Fe3Ni2Rh3 in Immm by r2SCAN + SOC => magnetocrystalline anisotropy K 0.98 MJ/m³, magnetic anisotropy energy (MAE) 0.12 meV per magnetic atom, μ₀H_a 1.5 T, κ (magnetic hardness) 0.67, upper limit of the energy product 548 kJ/m³, spin contribution to the magnetization 1.66 T
GaI in I4/mmm by r2SCAN + SOC => valence-band spin splitting Δ_v 0.00 meV, VB spin-splitting coefficient α 0.00 eV Å, conduction-band spin splitting Δ_c 0.00 meV, conduction-band spin-splitting coefficient α 0.00 eV Å
Hf5ZrN4 in C2/m by DFT (r2SCAN) => formation enthalpy -1.53 eV atom⁻¹
Cu6AuGe2 in P-62m by DFT (r2SCAN) => Cu 3d PDOS at E_F (states/eV/Cu atom) 0.092, Au 5d PDOS at E_F (states/eV/Au atom) 0.082, Ge 4s PDOS at E_F (states/eV/Ge atom) 0.085, Ge 4p PDOS at E_F (states/eV/Ge atom) 0.30
TiAu2Zn in Fm-3m by DFT (r2SCAN) => 450 nm reflectance 46 %, 550 nm reflectance 38 %, 633 nm reflectance 42 %, 650 nm reflectance 44 %
monoclinic Y4Al2O9 by DFT (r2SCAN) => hole eff. mass (a direction) 4.7 m_e, m*_h,b 20 m_e, m_h* (⊥ ab plane) 24 m_e
InCrWO6 in P-31c by r2SCAN+U => C11 339 GPa, C12 141 GPa, C13 127 GPa, C33 222 GPa, C44 82.9 GPa, C15 -1.1 GPa
YSiS3 in P21/c by DFT (r2SCAN) => hole mass 23° off the bc-plane normal 0.72 m_e, m_h* at 3° from [10−1] 1.1 m_e, m*_h,b 3.6 m_e
Ag2TiTe3O12 in C2/m by r2SCAN shifted to the HSE06 gap => n_∞ 1.96, high-frequency dielectric constant 3.83, n(589 nm) 2.02, birefringence Δn at long wavelengths 0.087, optical anisotropy Δn (589 nm) 0.110, direct optical absorption onset E_onset at 1 μm⁻¹ 3.19 eV
C10H9NO5S in P-1 by r2SCAN+rVV10 => shortest C–H distance 1.08 angstrom, shortest C–O distance 1.20 angstrom, C–C nearest-neighbor distance 1.38 angstrom, shortest C–N distance 1.39 angstrom, shortest O–S distance 1.44 angstrom
Ba3NiRuIrO9 in P-3m1 by hybrid DFT (HSE06) => theoretical minimum direct energy gap 1.13 eV
Y3Ir2Ga2 in Pbcm by DFT (r2SCAN) => DOS at E_F 0.53 per eV per atom
Fr2AgPuBr6 in Fm-3m by r2SCAN+U => plutonium site moment 4.80 μ_B
TlVCl4 in I41/amd by r2SCAN+U+rVV10 => average volume of thallium atoms by Bader partitioning 30.0 Å^3, average volume of vanadium atoms by Bader partitioning 11.2 Å^3, average volume of chlorine atoms by Bader partitioning 35.3 Å^3
GdGaF6 in R-3 by DFT (r2SCAN) => N_V (300 K) 1e+21 cm^-3, separation of the two highest valence bands in the VBM spin channel 0.00 eV, depth of the opposite-spin valence-band top below the VBM 0.48 eV
Hf3AuC in Cmcm by DFT (r2SCAN) (remark: metallic, and in good metals electrons carry most of the heat) => Pugh's ratio B/G 1.88, longitudinal elastic wave velocity (v_l) 4.50 km s⁻¹, sound velocity v_T (shear mode) 2.51 km s⁻¹, average speed of sound 2.79 km s⁻¹, Debye characteristic temperature 321 K, amorphous limit of the lattice thermal conductivity 0.79 W/m-K
Mg5Ir6Sn in Cmmm by DFT (r2SCAN) => iridium 5d occupation number per atom 8.5, Ir 5d-band center vs. E_F (occupied states) -2.11 eV, tin 5s occupation number per atom 1.3, Sn 5s-band center vs. E_F (occupied states) -8.60 eV, tin 5p occupation number per atom 2.9, Sn 5p-band center vs. E_F (occupied states) -4.36 eV
K2SbO2(PO4) in Pnma by DFT (r2SCAN) => phosphorus 3p occupation number per atom 1.1, occupied P 3p band center relative to the valence band maximum -4.52 eV, oxygen 2p occupation number per atom 5.1, occupied O 2p band center relative to the valence band maximum -2.42 eV
Ti3RuPd2 in P4/mmm by DFT (r2SCAN) => C11 263 GPa, C12 119 GPa, C13 142 GPa, C33 252 GPa, C44 61.6 GPa, C66 60.0 GPa
Pt2BiTe in P-6m2 by DFT (r2SCAN) => G-modulus 24.4 GPa, Young's modulus (Y) 68.8 GPa, Poisson's ratio 0.41, theoretical density 13.4 g/cc, hydrostatic bulk modulus 122 GPa, universal elastic anisotropy index 1.0
CsCuZn2Cl6 in C2/c by DFT (r2SCAN) => r2SCAN band gap without spin-orbit coupling 2.79 eV
SbAs in P2_13 by r2SCAN+rVV10 => electron band mass 0.22 m_e
RuBr3F in P2/c, 99Ru Mössbauer parameters by r2SCAN+rVV10 => Ru Mössbauer isomer shift with respect to ruthenium metal -0.57 mm/s, Ru quadrupole coupling constant -1.09 mm/s, EFG tensor eigenvalue V_zz for Ru -14.1 ×10²¹ V/m², Ru quadrupolar asymmetry parameter η_Q 0.02
Cu2Au5Ga in I4/mmm by hybrid DFT (HSE06) => theoretical VBM–CBM gap 0.00 eV